Simulation summary

monoclinic Ba2LaSbO6 [C2/m] was studied in r²SCAN, where its closest Sb–O contact distance equals 2.00 angstrom, its closest La–O contact distance equals 2.36 angstrom and its closest Ba–O contact distance equals 2.75 angstrom.
monoclinic Sr3Pt2Sn3 [C2/m] was studied in r²SCAN, where its closest Pt–Sn contact distance equals 2.65 angstrom, its closest Sr–Pt contact distance equals 2.96 angstrom and its closest Sr–Sn contact distance equals 3.39 angstrom.
Within r²SCAN, tetragonal MgInGa2 [P4/mmm] is found to have a closest In–Ga contact distance of 3.03 angstrom and a closest Mg–Ga contact distance of 3.03 angstrom.
monoclinic CsRbMgPb [P2_1/m] was studied in r²SCAN, where its closest Mg–Pb contact distance equals 2.83 angstrom, its closest Rb–Pb contact distance equals 3.96 angstrom and its closest Cs–Rb contact distance equals 4.06 angstrom.
monoclinic Ca3RhIn2 [C2/c] was studied in r²SCAN, where its closest Ca–Rh contact distance equals 2.66 angstrom and its shortest In–In bond length equals 2.79 angstrom.
Within r2SCAN+rVV10, monoclinic C4H2O4Pb [P2_1/c] is found to have a closest H–C contact distance of 1.08 angstrom, a closest C–O contact distance of 1.26 angstrom and a closest Pb–O contact distance of 2.45 angstrom.
Within r2SCAN+rVV10, monoclinic BiInBr6 [C2] is found to have a closest In–Br contact distance of 2.69 angstrom and a closest Bi–Br contact distance of 2.86 angstrom.
rhombohedral Cs3RbK4Br8 [R-3m] was studied in r2SCAN+rVV10, where its closest K–Br contact distance equals 3.29 angstrom, its closest Rb–Br contact distance equals 3.48 angstrom and its closest Cs–Br contact distance equals 3.55 angstrom.
Within r2SCAN+U, tetragonal Ba4Sn3VO12 [I4/mmm] is found to have a closest V–O contact distance of 1.91 angstrom, a closest Sn–O contact distance of 2.03 angstrom and a closest Ba–O contact distance of 2.89 angstrom.
Within r²SCAN, rhombohedral Sc4OsCu2Ga [R-3m] is found to have a closest Sc–Os contact distance of 2.73 angstrom, a closest Sc–Cu contact distance of 2.76 angstrom and a closest Sc–Ga contact distance of 2.85 angstrom.
Zr4Fe3Ru [P4/mmm] was studied in r²SCAN, where its closest Zr–Fe contact distance equals 2.76 angstrom and its closest Zr–Ru contact distance equals 2.81 angstrom.
Within r²SCAN, orthorhombic NiZn6 [Cmcm] is found to have a closest Ni–Zn contact distance of 2.42 angstrom.
Within r²SCAN, monoclinic SrNbSi2O7 [C2] is found to have a closest Si–O contact distance of 1.60 angstrom, a closest Nb–O contact distance of 1.96 angstrom and a closest Sr–O contact distance of 2.40 angstrom.
Within r2SCAN+rVV10, C32H20N4 [P-1] is found to have a closest C–H contact distance of 1.08 angstrom, a closest C–N contact distance of 1.16 angstrom and a shortest C–C bond length of 1.38 angstrom.
Sr2AuO3 [Immm] was studied in r²SCAN, where its closest Au–O contact distance equals 2.08 angstrom and its closest Sr–O contact distance equals 2.42 angstrom.
Within r2SCAN+rVV10, CuGa2(SeO3)4 [P21/c] is found to have a closest Se–O contact distance of 1.68 angstrom, a closest Ga–O contact distance of 1.90 angstrom and a closest Cu–O contact distance of 1.91 angstrom.
Within r2SCAN+rVV10, monoclinic C13H11N3O3 [Pc] is found to have a shortest C–C bond length of 1.37 angstrom.
Within r²SCAN, monoclinic La5Y6Sc [C2/m] is found to have a closest La–Sc contact distance of 3.55 angstrom, a shortest Y–Y bond length of 3.58 angstrom, a closest La–Y contact distance of 3.59 angstrom and a shortest La–La bond length of 3.63 angstrom.
Within r²SCAN, orthorhombic Ca3Au4Zn4 [Immm] is found to have a closest Au–Zn contact distance of 2.53 angstrom and a closest Ca–Au contact distance of 3.17 angstrom.
monoclinic CrMn4Ga [C2/m] was studied in r²SCAN, where its shortest Mn–Mn bond length equals 2.61 angstrom, its closest Cr–Mn contact distance equals 2.65 angstrom and its closest Mn–Ga contact distance equals 2.69 angstrom.
Within r2SCAN+rVV10, Cs2Sc2TiSe6 [C2/m] is found to have a closest Ti–Se contact distance of 2.59 angstrom, a closest Sc–Se contact distance of 2.70 angstrom and a closest Cs–Se contact distance of 3.51 angstrom.
orthorhombic KBaI2Br [Cmcm] was studied in r2SCAN+rVV10, where its closest Ba–Br contact distance equals 3.18 angstrom, its closest K–Br contact distance equals 3.29 angstrom and its closest Ba–I contact distance equals 3.43 angstrom.
rhombohedral Pt3Te8 [R-3] was studied in r2SCAN+rVV10, where its closest Pt–Te contact distance equals 2.67 angstrom.
Within r2SCAN+U, monoclinic K2Ni2CoO6 [C2/m] is found to have a closest Co–O contact distance of 1.87 angstrom, a closest Ni–O contact distance of 1.90 angstrom and a closest K–O contact distance of 2.61 angstrom.